According to HSE12s, the (101) surface of Mg4In5Ga (space group P4/mmm) (12.8 Å film) (remark: doubtful: the cells may differ in a second way, such as a distortion that only some of them made, so their differences needn't come from the stated change) has a work function Φ of 3.71 eV. According to r2SCAN meta-GGA, InGaSb2 (space group C222) has a DOS within ~0.4 eV of E_F of 0.394 states/eV per atom. According to HSE06 hybrid DFT, Lu_Ba in Ba2LaO6Ta (space group R-3, rhombohedral) (1 out of 8) has a calculated widest band gap in the vicinity of the Fermi level of 5.108 eV and a calculated energy of the lowest unoccupied state relative to the highest occupied state of 0.000 eV. At the DFT (PBEsol) level, the (010) surface of Pb5S2SeTe2 (space group Imm2) (6.2 Å film) shows a VBM depth below vacuum of 4.38 eV. At the DFT (PBEsol) level, Ba3O6Tc (space group C2/m, monoclinic) shows a formation energy from the elements of -2.41 eV atom⁻¹. At the r2SCAN+SOC level, the Mo4NbTi (100) surface (space group Cmmm, orthorhombic) (8.9 Å thin film) (remark: doubtful: it includes the strain energy of another functional's geometry) shows a surface formation energy of 2.75 J/m2. According to PET-OMat-S (machine-learned potential), the CoCrP (001) surface (space group Pnma, orthorhombic) (9.9 Å thin film) has a surface formation energy of 2.24 J/m2. At the r2SCAN meta-GGA level, V_Li× (site 2 of 6) in B4CuLi6O10 (space group P1, triclinic) (supercell size: 42 atoms, reference: pure elements) shows an energy of formation of 3.08 eV. According to MS0, the (110) surface of SnAu (space group Pm-3m) (12.3 Å film) has a work function Φ of 4.36 eV. At the r2SCAN meta-GGA level, V_Se× (next to 3 Cd and 1 Hg) in ordered Cd0.75Hg0.25Se0.5Te0.5 (space group Pm, monoclinic) (supercell size: 32 atoms, reference: pure elements) shows an energy of formation of 2.06 eV. At the r2SCAN meta-GGA level, TiTaWAl (space group P4mm) shows a formation energy from the elements of -0.25 eV atom⁻¹. According to DFT (PBEsol), the BiLa2Rh2 (100) surface (space group P4/mbm, tetragonal) (11.5 Å thin film) has an average nearest-neighbor distance of 2.816 angstrom, a film thickness measured between the outermost atomic centers of 10.16 angstrom and a shortest interatomic distance of 2.701 angstrom.